DFT results

reaction SiCH3* → CH3* + Si* on Co/Si-terminated CoSi(100) precovered with 7.7 O per nm², 1.17 nm² surface supercell; rev-vdW-DF2 (remark: this method missed its lab check on clean surfaces' barriers; the layer has a lower arrangement that the search missed; the surface itself rearranges; counts from the reactant's rearranged layer); transition-state destabilization relative to the clean surface, both energies referenced to the gas (positive = less stable): 0.23 eV
amorphous In-Ga-Zn oxide (In:Ga:Zn = 4:2:3), In atom (bonded to 5 O; to 6 O without the defect; 2.40 Å from the defect) at an O vacancy (charge 0; the missing O was bonded to 2 In and 2 Ga; nearest metals Ga at 1.5 Å, Ga at 1.9 Å, In at 2.4 Å, In at 2.5 Å and Zn at 3.5 Å); r²SCAN (remark: not checked against measurements; a learned potential made the glass; it may ionize in a larger cell; with the core hole its sign may differ); In 1s binding energy shift without final-state effects, relative to the In average in the defect-free film: -0.06 eV; In 1s BE shift (initial state only, same atom, defective minus pristine): 0.09 eV
substitutional As at the Al site 4.4 Å below the Al/Ir-terminated IrAl(110) surface; r²SCAN+rVV10 on rescaled rev-vdW-DF2 geometries (remark: the same calculation in rev-vdW-DF2 missed its lab check on pure metals); E$_{form}$(As_Al) with respect to AsH$_{3}$(g) − 3/2 H$_{2}$(g) and solid Al: 3.17 eV
substrate-free ultrathin HfO$_{2}$ film (polar orthorhombic Pmn21 parent phase, (110) orientation, 5 cation layers), 2 O replaced with 2 NH per face per 47 Å² surface unit cell, indices based on a 3.4 × 5.1 × 3.8 Å unit cell; r²SCAN+rVV10 (remark: not checked against measurements); mean d(M–O_3c) at the surface: 2.15 Å; average q$_{Bader}$ of surface O bound to 3 cations: -1.34 e; mean d(M–O_4c) at the surface: 2.21 Å; average q$_{Bader}$ of surface O bound to 4 cations: -1.35 e
CH$_{3}$NH(ads) → CH$_{3}$N(ads) + H(ads) on Si-terminated RhSi(011) (MnP type, axes b < a < c); rev-vdW-DF2; TS N···H distance (bond cleavage): 1.61 Å; magnitude of the imaginary frequency at the transition state in the rigid-slab approximation: 944 1/cm; transition-state net Bader charge of the adsorbate: -0.87 e; ZPE correction to E$_{a}$,fwd: -0.22 eV
amorphous InGaZnO_x (In/Ga/Zn molar ratio 3/2/1), O atom (bonded to 1 In, 1 Ga and 1 Zn at 1.85 to 2.16 Å) (the higher in coupling of 2 such), defect-free, melt-quenched sample 1; r²SCAN (remark: such values missed their lab check; a learned potential made the glass); ¹⁷O quadrupolar coupling constant C_Q: 5.82 MHz; quadrupolar asymmetry parameter η$_{Q}$: 0.53
gas-phase dissociative electron attachment e⁻ + SeMe → Se + CH3⁻; B2GP-PLYP-D3(BJ)//ωB97X-D3(BJ) (remark: not checked against measurements); thermochemical onset at 0 K: 2.65 eV
In-Ga-O in the amorphous phase (In:Ga at. ratio 2:1), Ga atom (neighbours O at 1.84, 1.86, 1.88 and 2.19 Å; H at 2.05 Å; nearest metal Ga at 2.88 Å; 1.93 Å from the defect) at an O vacancy holding one H (charge 0; as H on metal; the missing O was bonded to 2 In and 2 Ga; nearest metals Ga at 1.9 Å, Ga at 2.1 Å, In at 2.2 Å, In at 2.6 Å and Ga at 3.4 Å); LAK on r²SCAN geometries (remark: a learned potential made the glass; it may ionize in a larger cell; this form is never the stable one in HSE06); N$_{s}$↑ − N$_{s}$↓ in the atom's PAW sphere: 0.016 electrons; p-projected spin density integrated over the atomic PAW sphere: 0.020 electrons; d component of the site-projected spin magnetisation (PAW sphere): 0.010 electrons
gaseous MoO2(NMe2), name: (dimethylamido)dioxomolybdenum; ωB97M-V//ωB97X-D3(BJ) (remark: not checked against measurements); vertical ionisation energy (VIE): 8.38 eV; adiabatic ionization energy: 8.09 eV; VEA: 1.44 eV; adiabatic electron affinity (AEA): 1.62 eV; VDE (anion): 1.68 eV
otherwise bare GaP(001)(2×4) mixed-dimer surface, reaction H* + H* → H2(g) (recombinative desorption) at the two atoms of one dimer (Ga-H and P-H), surface cell area 2.36 nm²; transition-state theory on HSE06-D3(BJ)//r²SCAN+rVV10 (remark: r2SCAN+rVV10 missed its lab check on barriers; a higher saddle may lie on the way; the surface rearranged as it relaxed); log10 of the rate constant in s⁻¹ at 400 °C: 3.0; log10 of the rate constant in s⁻¹ at 550 °C: 4.8; log10 of the rate constant in s⁻¹ at 700 °C: 6.1
Si(111), with one H on each top Si atom, etch step F2(g) → F (on a further H) + F (on a further Si), with the surface's Si-H parted, which frees HF (the first reaction of F2 near the Si-Si back bond of (*Si)3SiF), 1.15 nm² cell; HSE06-D3(BJ)//r²SCAN+rVV10 (remark: not checked against measurements); E(product) − E(separated reactants): -6.75 eV
an O vacancy holding one H in amorphous In-Ga-Zn oxide (In:Ga:Zn = 2:1:2), mean over sites; HISS (remark: a learned potential made the glass; not checked against measurements); energy of reaction per H for incorporation of H from H$_{2}$ gas into the vacancy, q = 0 before and +1 after filling, E$_{F}$ at CBM (negative = exothermic): -0.38 eV; energy of reaction per H for incorporation of H from H$_{2}$ gas into the vacancy, q = +2 before and +1 after filling, E$_{F}$ at CBM (negative = exothermic): -1.01 eV